First-principles data

According to DFT-r2SCAN, Rh3Cs2Se4 (Fmmm) has an energy of formation of -0.8 eV per atom. According to DFT-r2SCAN, Heusler SnCo2Lu has a net moment of 0.0 μB per atom. At the DFT-r2SCAN level, the ullmannite-type IrBiSe(211) surface (remark: may be polar) shows a surface energy of 1.2 J/m². At the DFT-PBEsol level, BiCuCs2 (Cmcm) shows a volume of 40 Å³ per atom.